DFT-PBE run on zinc-blende InN, (110) facet, 14.1 Å slab (remark: doubtful: it includes the strain energy of another functional's geometry) finished: surface energy γ = 1.3 J/m2
rigid-ion Morse (force field) run on rock-salt CaO (space group #225), (110) facet, 3.4 Å slab finished: surface energy γ = 1.4 J/m2; vs measured: CaO (Fm-3m): mean surface energy 1.31 J/m² (heat of solution)
MACE-MPA-0 (machine-learned potential) run on K2 S1 (space group #225), (111) facet, 12.7 Å slab finished: surface energy γ = 0.2 J/m2
DFT-PBEsol run on C1 Ge3 Si4 (space group #8), (010) facet, 9.2 Å slab (remark: doubtful: it includes the strain energy of another functional's geometry) finished: surface energy γ = 0.9 J/m2
DFT-PBE run on Mo1 P4 (space group #15), (001) facet, 5.4 Å slab (remark: doubtful: it includes the strain energy of another functional's geometry) finished: surface energy γ = 1.0 J/m2
PET-OMat-S (machine-learned potential) run on Br1 Cl5 Cs2 Sn1 (space group #107), (100) facet, 14.8 Å slab finished: surface energy γ = 0.1 J/m2
MACE-MPA-0 (machine-learned potential) run on CSi3 (space group P3m1), (11-20) surface, 6.8 Å film finished: surface energy γ = 0.9 J/m2
PET-MAD-S 1.6 (machine-learned potential) run on Au3 Pd1 (space group #12), (100) facet, 14.1 Å slab finished: surface energy γ = 1.1 J/m2
MEAM (force field) run on L10 NiCu (space group P4/mmm), (110) surface, 3.5 Å film finished: surface energy γ = 1.6 J/m2
DFT-PBE run on Pd1 Pt1 Zn2 (space group #63), (110) facet, 10.4 Å slab (remark: doubtful: it includes the strain energy of another functional's geometry) finished: surface energy γ = 1.5 J/m2
PET-MAD-S 1.6 (machine-learned potential) run on In2GaAs2Sb (space group Imm2), (010) surface, 13.1 Å film finished: surface energy γ = 0.6 J/m2
WC run on Ca1 Sb2 (space group #11), (010) facet, 6.4 Å slab (remark: doubtful) finished: surface energy γ = 0.8 J/m2
DFT-r2SCAN run on Al4 N3 P1 (space group #156), (112̄0) facet, 8.2 Å slab finished: surface energy γ = 1.0 J/m2
PBEsol+D3 run on Cs2 I6 Sn1 (space group #225), (111) facet, 20.0 Å slab (remark: doubtful: it includes the strain energy of another functional's geometry) finished: surface energy γ = 0.2 J/m2
DFT (LDA) run on Al2PAs (space group R3m), (11-20) surface, 7.9 Å film (remark: doubtful: it includes the strain energy of another functional's geometry) finished: surface energy γ = 1.0 J/m2
DFT-PBEsol run on Pb3 S2 Se1 (space group #164), (112̄0) facet, 8.4 Å slab finished: surface energy γ = 0.4 J/m2
DFT-PBE run on O2 Sn1 (space group #154), (0001) facet, 14.6 Å slab (remark: doubtful: it includes the strain energy of another functional's geometry) finished: surface energy γ = 0.8 J/m2
PBEsol+D3 run on Al1 Ga4 Sb5 (space group #44), (100) facet, 8.7 Å slab (remark: doubtful: it includes the strain energy of another functional's geometry) finished: surface energy γ = 0.7 J/m2
SevenNet-l3i5 (machine-learned potential) run on C1 Hf1 W1 (space group #156), (112̄0) facet, 6.2 Å slab finished: surface energy γ = 2.8 J/m2
PBE+D3 run on C1 Ge7 (space group #8), (010) facet, 9.5 Å slab (remark: doubtful: it includes the strain energy of another functional's geometry) finished: surface energy γ = 0.9 J/m2
DFT-PBE run on Mg3Zn2O5 (space group I4/mmm), (110) surface, 8.6 Å film finished: surface energy γ = 0.7 J/m2
DFT-PBE run on Rh3Si2 (space group P-3m1), (0001) surface, 10.1 Å film (remark: doubtful: it includes the strain energy of another functional's geometry) finished: surface energy γ = 1.7 J/m2
DFT-r2SCAN run on Al1 As1 Ga2 P2 (space group #119), (100) facet, 5.9 Å slab (remark: doubtful: it includes the strain energy of another functional's geometry) finished: surface energy γ = 0.9 J/m2
PET-OMat-S (machine-learned potential) run on ScGaN2 (space group P3m1), (11-20) surface, 10.2 Å film finished: surface energy γ = 1.3 J/m2
PET-OMat-S (machine-learned potential) run on Co2 Hf1 Si2 W1 (space group #26), (010) facet, 7.1 Å slab finished: surface energy γ = 2.5 J/m2
PET-MAD-S 1.6 (machine-learned potential) run on α-MoSi₂, (110) facet, 11.3 Å slab finished: surface energy γ = 2.2 J/m2
MACE-MPA-0 (machine-learned potential) run on C14 HfAl₂ (space group #194), (101̄0) facet, 4.5 Å slab finished: surface energy γ = 1.6 J/m2
DFT (LDA) run on C1 Nb1 (space group #216), (110) facet, 5.1 Å slab finished: surface energy γ = 2.4 J/m2; vs measured: C1 Nb1 (Fm-3m): mean surface energy 2.35 J/m²
vdW-DF-C09 run on orthorhombic perovskite SrHfO₃ (space group #62), (100) facet, 5.8 Å slab (remark: doubtful: it includes the strain energy of another functional's geometry) finished: surface energy γ = 1.6 J/m2
SevenNet-l3i5 (machine-learned potential) run on B1 ZrN, (001) facet, 13.8 Å slab finished: surface energy γ = 1.2 J/m2
PET-MAD-S 1.6 (machine-learned potential) run on TiPtSi2 (space group Pmn21), (100) surface, 7.1 Å film finished: surface energy γ = 1.3 J/m2
DFT-PBE run on Fe1 Mn1 Te2 (space group #164), (112̄0) facet, 4.1 Å slab finished: surface energy γ = 0.3 J/m2